We ran DD-PBE0 on nitrogen substituting for oxygen in amorphous InGaZnO$_{4}$ with a low density of 4.75 g/cm³ (Fermi level at the conduction band edge, reference states ½N$_{2}$ and ½O$_{2}$, oxygen site with original nearest neighbors Ga (1.82 Å) and In (2.07, 2.17 Å)) (remark: a learned potential made the glass; not checked against measurements, and a related check on crystals missed; one site in one model) and found that its formation energy (charge +1) is 7.17 eV and its formation energy (charge -1) is 3.75 eV.
When N_O in amorphous In-Zn oxide (In:Zn = 1:2) (Fermi level at the conduction band edge, reference states ½N$_{2}$ and ½O$_{2}$, oxygen site with original nearest neighbors Zn (1.88 Å) and In (2.03, 2.05 Å)) is calculated with r2SCAN meta-GGA (remark: a learned potential made the glass; not checked against measurements, and a related check on crystals missed; a single hole may be bound too weakly; one site in one model), the formation energy (charge 0) is 4.53 eV.
When interstitial oxygen in amorphous In$_{2}$O$_{3}$ (at a site where it rests at charge 0 as a peroxide ion, with O bonded to In at 2.17 Å, In at 2.46 Å, In at 2.46 Å, and O bonded to In at 2.12 Å, In at 2.22 Å, Fermi level at the conduction band minimum, against ½O2) is calculated with r2SCAN meta-GGA (remark: a learned potential made the glass; not checked against measurements, and a related check on crystals missed; one site in one model; includes a lasting rearrangement of the glass), the formation energy (charge 0) is 0.77 eV and the formation energy (charge -2) is 0.05 eV.
When F_i defect in amorphous In-Ga oxide, cation ratio In:Ga = 2:1 (site where it relaxes to a fluoride ion in the -1 charge state, d(F–Ga) = 2.05 Å, d(F–In) = 2.17, 2.59 Å, E$_{F}$ = E$_{C}$, μ_F = ½E(F$_{2}$)) is calculated with HSE06 hybrid DFT (remark: a learned potential made the glass; not checked against measurements; one site in one model), the formation energy (charge -1) is -2.58 eV.
We ran DD-PBE0 on Cl on O's site in amorphous In-Ga-Zn oxide (In:Ga:Zn = 1:1:4) (at an O site originally bonded to Ga at 1.85 Å, Ga at 1.85 Å, Zn at 1.92 Å, Fermi level at the conduction band minimum, against ½Cl2 and ½O2) (remark: a learned potential made the glass; not checked against measurements; one site in one model) and found that its formation energy (charge +1) is 2.81 eV.
When Ru(cyclo[CH$_{2}$CHCHCHCHCH])(C$_{6}$H$_{6}$)/Ru(0001) is calculated with RPBE//rev-vdW-DF2 (remark: the same calculation in rev-vdW-DF2 missed its lab check), the formation energy (against Ru(s), CH4(g) and H2(g)) is 15.01 eV.
We ran HISS on missing N atom near the interface of an Al$_{2}$O$_{3}$ film on GaN(0001) (6.1 Å into the GaN from interface 2, the N face, (000-1), of GaN against Al2O3, at a site bonded to 4 Ga, Fermi level at the VBM of GaN, against N2 molecules) (remark: one site in one model; not converged with the cell's size; not checked against measurements) and found that its formation energy (charge +3) is -1.23 eV.
We ran optB88-vdW//rev-vdW-DF2 on Hf(CH$_{3}$)$_{2}$ on Si-terminated HfSi(210) (b < c < a setting) (remark: the same calculation in rev-vdW-DF2 missed its lab check) and found that its formation energy (against Hf(s), CH4(g) and H2(g)) is 0.40 eV.
When AlHCl adsorbed on the Ir (111) facet is calculated with RPBE//rev-vdW-DF2 (remark: the same calculation in rev-vdW-DF2 missed its lab check; a bond is so stretched that an adsorbate may be little more than its pieces), the formation energy (against Al(s) and HCl(g)) is -3.23 eV.
We ran optB88-vdW//rev-vdW-DF2 on SiOC(CH3)(CHC(CH3)(O)) adsorbed on Co/Si-terminated CoSi(100) (remark: the same calculation in rev-vdW-DF2 missed its lab check; some starts fell apart, so it may be short-lived) and found that its formation energy (against CH4(g), H2O(g), SiH4(g) and H2(g)) is 3.20 eV.
We ran rev-vdW-DF2 on the CH$_{3}$N(CH)CH$_{3}$ adsorbate on the Al/Co-terminated CoAl(110) facet (remark: this method missed its lab check; some starts fell apart, so it may be short-lived) and found that its formation energy (against CH4(g), NH3(g) and H2(g)) is 2.41 eV.
We ran r2SCAN+rVV10//rev-vdW-DF2 on Al(CH$_{3}$)$_{3}$Cl adsorbed on the (110) facet of Al$_{3}$Ta with Al as the terminating layer (remark: the same calculation in rev-vdW-DF2 missed its lab check) and found that its formation energy (against Al(s), CH4(g), HCl(g) and H2(g)) is -0.31 eV.